Formula  Space group  System  Theory  Remark  Result
LiIrBi₂O₆  R3, #146  -  vdW-DF-C09  -  formation energy -1.48 eV per atom
HfZrGe₂O₈  I4̄m2, #119  (100)-plane biaxial strain: -1.5%  r²SCAN  -  static dielectric constant 13.4
RePt₃  I4/mmm, #139  -  HSE  -  bulk modulus 330 GPa
KAuSe₂  P4/mbm, #127  -  HSE  -  calculated band gap 1.77 eV
K₂VI₃F  Immm, #71  -  PET-OMat-S (machine-learned potential)  -  volume 33.6 Å³ per atom
MoRh₅  P6̄2m, #189  -  PET-OMAD-S (machine-learned potential)  -  shear modulus (Hill average) 133.8 GPa; Young's modulus (Hill average) 349.5 GPa; elastic constant C11 481.6 GPa; elastic constant C12 200.0 GPa; elastic constant C13 207.8 GPa; elastic constant C33 505.0 GPa
Sc₂RuPd  P4/mmm, #123  -  HSE  -  elastic constant C33 230.9 GPa; elastic constant C44 54.03 GPa; Poisson's ratio (Hill average) 0.292; longitudinal speed of sound in a polycrystal 5.537 km/s; transverse speed of sound in a polycrystal 3.001 km/s; elastic Debye temperature 387.7 K
Ta3MoO6  R3  on the lattice of V3MoO6  PET-OMat-S (machine-learned potential)  without LO-TO splitting  highest zone-center phonon 653 cm⁻¹